Simulation summary

K2PbIn2O6 (C2/m) by r²SCAN -> formation energy -1.62 eV per atom
Li6Ti2O7 (C2/c, No. 15) by r²SCAN -> formation energy -2.70 eV per atom
Ag3CoF6 (P21/c, No. 14) by r²SCAN+U -> formation energy -1.59 eV per atom
O3-NaTiO2 (R-3m) by r²SCAN -> formation energy -2.70 eV per atom
FeGaAl (P4/nmm) by r²SCAN -> formation energy -0.10 eV per atom
Mg2Sn2AsP3 (C2) by r²SCAN -> formation energy -0.41 eV per atom
Ba3Ru2O7 (I4/mmm, No. 139) by r²SCAN -> formation energy -2.20 eV per atom
SrCo3O6 (C2/m, No. 12) by r²SCAN -> formation energy -1.74 eV per atom
MnFeCoGe (F-43m, No. 216) by r²SCAN -> formation energy -0.08 eV per atom
Li4Fe3AlO8 (P-4m2, No. 115) by r²SCAN+U -> formation energy -2.21 eV per atom
HfBi (Cmcm) by r²SCAN+rVV10 -> formation energy -0.29 eV per atom
TaNi (R-3m, No. 166) by r²SCAN -> formation energy -0.26 eV per atom
beta-BiFeO3 by r²SCAN+U -> formation energy -1.51 eV per atom
LaAu (Pm-3m, No. 221) by r²SCAN -> formation energy -0.84 eV per atom
Ti3GeC2 MAX phase by r²SCAN -> formation energy -0.95 eV per atom
Bi8Se3 (R-3m, No. 166) by HSE06+D3 -> formation energy -0.18 eV per atom
Rb2MoS4 (Pnma, No. 62) by r²SCAN+rVV10 -> formation energy -1.14 eV per atom
LiBeBO3 (P-1, No. 2) by r²SCAN -> formation energy -2.69 eV per atom
NaSrTeF (P4/nmm, No. 129) by r²SCAN+rVV10 -> formation energy -2.48 eV per atom
ScAu3 (Pm-3m, No. 221) by r²SCAN -> formation energy -0.50 eV per atom
Ti2Sn (P63/mmc) by r²SCAN -> formation energy -0.37 eV per atom
ZnInAsS (R3m, No. 160) by r²SCAN+rVV10 -> formation energy -0.55 eV per atom
La6FeTl2 (C2/m, No. 12) by r²SCAN -> formation energy -0.24 eV per atom
ThCr2Si2-type BaCo2As2 by r²SCAN -> formation energy -0.64 eV per atom